With DFT (PBEsol), we obtain for the (11-20) surface of InScZnO4 (R3m) (3.4 Å film) a surface energy of 0.92 J/m2.
With DFT (PBEsol), we obtain for β-silicon nitride (0001) (thickness t = 7.3 Å) a surface energy of 2.88 J/m2. In experiments on Si3N4 (phase not stated), the mean surface energy is 1.8 J/m² (powder, clean, not oxidised).
Calculations on ordered Zr$_{0.5}$Ti$_{0.5}$N (R$\bar{3}$m) with DFT (LDA) yield a lattice constant a of 3.082 Å and a lattice constant c of 30.27 Å.
Calculations on sodalite-type magnesium oxide (001) (thickness t = 3.8 Å) with MACE-MPA-0 (machine-learned potential) yield a surface energy of 2.06 J/m2. Experiment gives MgO (rock-salt, Fm-3m) a surface energy of 1.15 J/m² ((001) face).
Calculations on a 2D sheet of ordered GaTe$_{0.5}$Se$_{0.5}$ (R3m) (2 layers thick) with DFT (LDA) yield a hole mass (harmonic mean over directions) of 1.270 m_e.
With DFT (PBE), we obtain for a neutral As-site vacancy (VAs) (next to 1 Al and 3 Ga) in Ga$_{2}$AlAs$_{3}$ (Cm) (pure-element reservoirs, 30-atom supercell) (remark: doubtful: it includes the strain energy of another functional's geometry) a formation energy of 3.08 eV.
Calculations on a neutral Ti-site vacancy (VTi) (site 2 of 3) in HfTi$_{5}$N$_{6}$ (C2/m) (supercell of 24 atoms) with DFT (PBEsol) yield a mean outward shift of the defect site's first shell of neighbours of 0.069 Å and a largest shift of a host atom of 0.084 Å.
With DFT (PBE), we obtain for a (001) thin film of niobium carbide (NbC) (thickness of about 11 Å, with substitution of the outermost Nb by Hf) a mean distance to the nearest neighbour of 2.208 Å, a height between the outermost atoms of 9.059 Å and a distance from a replaced site to the nearest atom of the rest of the film of 2.192 Å.
With GFN1-xTB (tight binding), we obtain for ordered MoS$_{1.25}$Se$_{0.75}$ (Pm) (remark: doubtful: it relaxed to a cell whose proportions differ from the given one's by over 8%) a volume of 18.8 Å³/atom.
Calculations on CuPt-ordered GaP$_{0.5}$As$_{0.5}$ (11$\bar{2}$0) (thickness t = 5.9 Å) with PBE0@PBE yield a calculated band gap of 1.50 eV. Experimentally, bulk GaP0.5As0.5 (alloy, F-43m) has a band gap of 2.05 eV.
With PET-MAD-S 1.6 (machine-learned potential), we obtain for SrCa3Mg8 (P3m1) a formation energy of -0.14 eV/atom.
With DFT (PBEsol), we obtain for CdSnO3 (C2/m) an electron effective mass of 0.20 m_e.
With LAK, we obtain for a 2D sheet of GeSb$_{2}$STe$_{3}$ (R3m) (1L) (remark: doubtful: it includes the strain energy of another functional's geometry) a formation energy of 0.01 eV/atom.
With B3LYP, we obtain for ScInAlN$_{3}$ (P3m1) a calculated widest gap near the Fermi level of 3.348 eV and a calculated gap between filled and empty levels of 3.348 eV.
Calculations on the (11-20) surface of Ga3In2Sb5 (R3m) (6.7 Å film) with DFT (PBEsol) yield a calculated band gap of 0.00 eV. As measured, bulk Ga0.6In0.4Sb (alloy, F-43m) has a band gap of 0.4 eV (polycrystal, 300 K, electrical and optical).
Calculations on Hg$_{2}$MgSTe$_{2}$ (100) (Imm2) (thickness t = 4.5 Å) with PET-MAD-S 1.6+D3(BJ) (machine-learned potential) yield a surface energy of 0.36 J/m2.
With DFT (PBEsol), we obtain for a neutral W-site vacancy (VW) (next to 4 Ge and 6 Si) in WGeSi (Cmmm) (pure-element reservoirs, 36-atom supercell) a formation energy of 2.37 eV.
Calculations on a substitutional Au atom (AuAg) in silver (Ag) (site fraction 1/27) with revPBE (remark: doubtful: the k-mesh, or the interpolation on it, may be too coarse) yield a density of states within about 0.4 eV of the Fermi level of 0.302 states/eV per atom.
Calculations on Y$_{2}$LuScTa$_{4}$O$_{16}$ (C2) with hybrid DFT (HSE06) (remark: doubtful: it includes the strain energy of another functional's geometry) yield an energy of mixing from YScTa2O8 and YLuTa2O8 in the C2 structure of 1.420 meV/atom.
With DFT (r2SCAN), we obtain for the (11-20) surface of PbSnSeTe (R3m) (6.6 Å film) an electron affinity of 3.99 eV.
With DFT (PBE), we obtain for a neutral Al-on-Ga antisite defect (AlGa) in ordered LiGa$_{0.5}$Al$_{0.5}$Te$_{2}$ (I$\bar{4}$) (pure-element reservoirs, 32-atom supercell) a formation energy of -0.33 eV.
With DFT (r2SCAN), we obtain for a neutral Zr-site vacancy (VZr) in Zr$_{3}$C$_{2}$ (R$\bar{3}$c) (supercell of 30 atoms) a density of states within about 0.4 eV of the Fermi level of 0.565 states/eV per atom.
Calculations on NaCuCl$_{2}$ (P3m1) with r2SCAN+D3(BJ) yield a calculated band gap of 1.42 eV.
With LAK, we obtain for a neutral C-on-W antisite defect (CW) in WSiC$_{2}$ (R3m) (supercell of 28 atoms) a density of states within about 0.4 eV of the Fermi level of 0.341 states/eV per atom.
Calculations on LiMg$_{2}$Ag$_{3}$ (P$\bar{3}$m1) with DFT (r2SCAN) yield a formation energy of -0.20 eV/atom.
Calculations on Pb$_{3}$S$_{2}$Se (I4/mmm) with DFT (PBEsol) yield an elastic constant C44 of 17.68 GPa, a Poisson's ratio (Hill average) of 0.272, a longitudinal speed of sound in a polycrystal of 3.515 km/s, a transverse speed of sound in a polycrystal of 1.968 km/s and an elastic Debye temperature of 218.7 K.
With PBE+D3(BJ), we obtain for ordered Zn$_{0.25}$Cd$_{0.75}$Cl$_{1.5}$Br$_{0.5}$ (P3m1) a hole mass (harmonic mean over directions) of 0.987 m_e, a shear modulus (Hill average) of 8.97 GPa, a Young's modulus (Hill average) of 23.47 GPa, an elastic constant C11 of 52.14 GPa, an elastic constant C12 of 25.42 GPa and an elastic constant C13 of 9.17 GPa.
Calculations on a rhombohedral NaBiF4(11-20) slab (R-3m) (8.0 Å film) with DFT (r2SCAN) yield a surface energy of 0.30 J/m2.
With DFT (PBE), we obtain for PdAu$_{3}$ (Fm$\bar{3}$m) a density of states within about 0.4 eV of the Fermi level of 0.327 states/eV per atom.
Calculations on the (11-20) surface of BeZn2S3 (P3m1) (3.7 Å film) with DFT (r2SCAN) yield a mean distance to the nearest neighbour of 2.128 Å, a distance between the film's outermost nuclei of 2.316 Å and a shortest distance between two atoms of 2.004 Å.
With WC, we obtain for Pb4HfZrSn2O12 (Amm2) (remark: doubtful: it includes the strain energy of another functional's geometry) an energy of mixing from Pb2HfSnO6 and Pb2ZrSnO6 in the Pmm2 structure of 0.039 meV/atom.
With DFT (PBE), we obtain for cotunnite-type barium hydride (010) (thickness t = 4.1 Å) a calculated smallest direct gap of 2.739 eV.